Computed values

According to TASK, Al on Ga's site with added F near the interface of amorphous SiO2 on amorphous InGaZnO4 (model 2) (2.3 Å into the amorphous InGaZnO4 from interface 1) (remark: one site in one model; the glass itself may hold the carrier; includes a wider rearrangement of the stack; its depth differs with its charge; the same calculation in HSE06 missed its lab check) has a (+2/+1) charge transition level above the VBM of amorphous InGaZnO4 of 0.21 eV.